Simulation summary

We ran r²SCAN on leucophane (NaCaBeSi<sub>2</sub>O<sub>6</sub>F) and found that its electron effective mass m* is 0.51 m_0.
We ran r²SCAN on Sr<sub>2</sub>Ag<sub>5</sub>In<sub>5</sub> [Pmmm, No. 47] and found that its perceptual lightness L* is 85, its color coordinate a* is -2, its b* (CIELAB color) is 4 and its C*<sub>ab</sub> is 4.
We ran r²SCAN on La<sub>2</sub>NiPdGe<sub>2</sub> [P-6m2, No. 187] and found that its shear modulus is 28.6 GPa, its Young's modulus E is 77.8 GPa, its Poisson's ratio is 0.36, its ρ is 7.31 g/cm3, its bulk modulus B is 88.7 GPa and its elastic anisotropy index Aᵁ is 0.22.
We ran r2SCAN+rVV10 shifted to the HSE06 gap on Rb<sub>2</sub>K<sub>5</sub>O<sub>2</sub>I<sub>3</sub> [I4/mmm, No. 139] and found that its n<sub>∞</sub> is 1.72, its ε<sub>∞</sub> is 2.95, its n(589 nm) is 1.77, its long-wavelength Δn is 0.025, its Δn(589 nm) is 0.034 and its energy at which direct absorption first reaches 1 per micrometre is 2.54 eV.
We ran r²SCAN on Y<sub>4</sub>Zr [I4/m, No. 87] and found that its saturation magnetization is 0.010 T and its DOS spin polarization at E<sub>F</sub> is -7 %.
We ran r²SCAN on La2RuRh3 [P63/mmc] and found that its Ru quadrupolar coupling magnitude is 34.0 MHz, its highest-frequency Ru NQR line is 10.2 MHz, its electric field gradient (EFG) V<sub>zz</sub> at rhodium nuclei is -8.30 ×10²¹ V/m² and its EFG asymmetry parameter η at the Rh site is 0.17.
We ran r²SCAN on La<sub>5</sub>Sn<sub>3</sub>I [P6<sub>3</sub>/mcm, No. 193] and found that its plasma energy ħω_p is 1.38 eV, its root mean square (RMS) electron velocity on the Fermi surface is 2.40 ×10⁵ m/s, its product of electrical resistivity ρ and carrier mean free path λ is 66.1 ×10⁻¹⁶ Ω m², its minimum plasma frequency is 1.10 eV, its maximum Drude plasma frequency is 1.82 eV and its figure of merit ρλ along the optimal transport axis is 39.7 ×10⁻¹⁶ Ω m².
We ran r²SCAN on Y<sub>2</sub>Rh<sub>3</sub>In [P-3m1, No. 164] and found that its interband part of Im ε(ω) at a photon energy of 3 eV is 12 and its interband part of Im ε(ω) at a photon energy of 5 eV is 9.7.
When CoNb<sub>2</sub>O<sub>6</sub> [C2/m, No. 12] is calculated with r2SCAN+U, the m<sub>h</sub>* (∥ b) is 9.2 m_0 and the m<sub>h</sub>* along a is 23 m_0.
We ran r²SCAN on U3Co2Ge7 [Cmmm] and found that its ΔH<sub>f</sub> is -0.40 eV/atom.
We ran r2SCAN+rVV10 on Pb(SeH)I [P6<sub>3</sub>mc, No. 186] and found that its valence-band separation E<sub>v1</sub> − E<sub>v2</sub> is 0.00 eV.
When V<sub>2</sub>Ru<sub>5</sub>Rh [I4/mmm, No. 139] is calculated with r²SCAN, the 3d orbital population per V atom (occupied states) is 3.8, the centre of gravity of the occupied V 3d states with respect to the Fermi energy is -2.10 eV, the 4d orbital population per Ru atom (occupied states) is 7.2, the centre of gravity of the occupied Ru 4d states with respect to the Fermi energy is -2.88 eV, the 4d orbital population per Rh atom (occupied states) is 8.2 and the centre of gravity of the occupied Rh 4d states with respect to the Fermi energy is -3.26 eV.
When NaZnAsSe<sub>3</sub> [P2<sub>1</sub>/m, No. 11] is calculated with r2SCAN+rVV10, the m*<sub>DOS</sub> (electrons) is 0.50 m_0, the electron effective density of states (Nc) at room temperature is 8.9e+18 per cm³, the CB1–CB2 separation is 0.60 eV, the m<sub>h</sub> is 0.80 m_0, the m<sub>dh</sub>* is 2.4 m_0 and the valence band effective density of states N<sub>v</sub> at room temperature is 9.3e+19 per cm³.
We ran r²SCAN on Ca<sub>3</sub>Fe<sub>3</sub>N<sub>5</sub> [P-1, No. 2] and found that its volume per atom is 13.3 Å³ per atom.
We ran r²SCAN on RhPt<sub>2</sub>Zn<sub>3</sub> [P4/mmm, No. 123] and found that its average Bader volume per Rh atom is 16.1 Å³, its average Bader volume per Pt atom is 18.3 Å³ and its average Bader volume per Zn atom is 10.0 Å³.
We ran r²SCAN on Mn<sub>3</sub>Fe [P4/mmm, No. 123] and found that its real dielectric function ε<sub>1</sub>(633 nm) is -3.1 and its imaginary dielectric function ε<sub>2</sub>(633 nm) is 36.
We ran r²SCAN on SrPdAl<sub>3</sub> [I4mm, No. 107] (remark: metallic, and in good metals electrons carry most of the heat) and found that its Wiedemann–Franz estimate of κ<sub>e</sub> at room temperature is 53 W/(m K), its Pugh's ratio B/G is 1.91, its P-wave velocity V<sub>P</sub> is 5.35 km s⁻¹, its transverse sound velocity is 2.97 km s⁻¹, its average sound velocity is 3.31 km s⁻¹, its Θ<sub>D</sub> is 358 K and its κ<sub>ph</sub>,min is 0.83 W/(m K).
We ran r²SCAN on Cr<sub>2</sub>PaIO<sub>8</sub> [Cmmm, No. 65] and found that its volume per atom is 12.2 Å³ per atom.
We ran r²SCAN on La<sub>2</sub>Pd<sub>2</sub>SnP [P-6m2, No. 187] and found that its real dielectric function ε<sub>1</sub>(633 nm) is 4.2 and its imaginary dielectric function ε<sub>2</sub>(633 nm) is 13.
We ran r²SCAN on Y<sub>2</sub>Ni<sub>3</sub>CuGe<sub>4</sub> [P-4m2, No. 115] and found that its electric field gradient (EFG) V<sub>zz</sub> at yttrium nuclei is 2.54 ×10²¹ V/m², its EFG asymmetry parameter η at the Y site is 0.28, its electric field gradient (EFG) V<sub>zz</sub> at copper nuclei is 0.26 ×10²¹ V/m², its EFG asymmetry parameter η at the Cu site is 0.00, its Cu quadrupolar coupling magnitude is 1.37 MHz and its highest-frequency Cu NQR line is 0.683 MHz.
When BaMnGaF<sub>7</sub> [C2/c, No. 15] is calculated with HSE06, the maximum absolute site-projected moment within Mn spheres is 4.25 μB.
When Sr3Mg3In8 [Immm] is calculated with r²SCAN, the real dielectric function ε<sub>1</sub>(633 nm) is -4.5 and the imaginary dielectric function ε<sub>2</sub>(633 nm) is 30.
When RbHgBrCl<sub>2</sub> [Cmcm, No. 63] is calculated with r2SCAN+rVV10, the ΔH<sub>f</sub> is -1.33 eV/atom.
We ran HSE06 on LiAc<sub>3</sub>Cr<sub>2</sub>O<sub>9</sub> [C2, No. 5] and found that its calculated bandgap energy is 2.60 eV.
We ran r²SCAN on TmOs2 [P63/mmc] and found that its plasma energy ħω_p is 4.03 eV, its root mean square (RMS) electron velocity on the Fermi surface is 3.24 ×10⁵ m/s, its product of electrical resistivity ρ and carrier mean free path λ is 10.5 ×10⁻¹⁶ Ω m², its minimum plasma frequency is 3.37 eV, its maximum Drude plasma frequency is 5.09 eV and its figure of merit ρλ along the optimal transport axis is 6.61 ×10⁻¹⁶ Ω m².
We ran r²SCAN on half-Heusler HfIrAs and found that its 4p orbital population per As atom (occupied states) is 3.7 and its centre of gravity of the occupied As 4p states with respect to the Fermi energy is -4.07 eV.
When CoPSe [Pbca, No. 61] is calculated with r²SCAN, the C<sub>11</sub> is 349 GPa, the C<sub>12</sub> is 44.3 GPa, the C<sub>13</sub> is 46.9 GPa, the C<sub>22</sub> is 317 GPa, the C<sub>23</sub> is 41.1 GPa and the C<sub>33</sub> is 310 GPa.
We ran r²SCAN on Ca5Ga2Sn5 [C2/m] and found that its small-sphere absorption in water over the 400–700 nm range is 17 μm²/μm³ and its small-sphere absorption in water over the 700–1350 nm range is 5.3 μm²/μm³.
When Ba4S3 [R-3m] is calculated with r2SCAN+rVV10, the interstitial electron count per f.u. is 0.48.
We ran r²SCAN on Rb2Co2RhS4 [Fmmm] and found that its Co–S nearest-neighbor distance is 2.21 angstrom, its Rh–S nearest-neighbor distance is 2.32 angstrom and its Rb–S nearest-neighbor distance is 3.38 angstrom.
When Y<sub>2</sub>MnSbO<sub>7</sub> [Imma, No. 74] is calculated with r2SCAN+U shifted to the HSE06 gap, the refractive index along the a axis at 589 nm is 2.16, the b-axis refractive index at 589 nm is 2.02 and the index of refraction along c at a wavelength of 589 nm is 2.06.
When Gd5Bi3 [P63/mcm] is calculated with r2SCAN+rVV10, the maximum spin moment within an atomic sphere is 7.54 μB and the total energy of the lowest non-AM ordering minus that of the lowest AM ordering is -83 meV per magnetic atom.